With PBEsol on HSE06 geometries, we obtain for the C-O pair (C_Si–O_i) in alpha-quartz SiO2 (charge -1, spin 1/2, about C1 symmetry, nucleus: O with 1 Si at 1.64 Å, part of the defect and with the most spin) (remark: this charge is never the stable one) an isotropic ¹⁷O hyperfine coupling a of -25.2 MHz, an axial ¹⁷O hyperfine coupling b (A∥ = a + 2b) of -112 MHz, a quadrupole coupling eQVzz/h of ¹⁷O of -10.2 MHz and a net spin on the atom (in its Voronoi cell) of 0.725 electrons.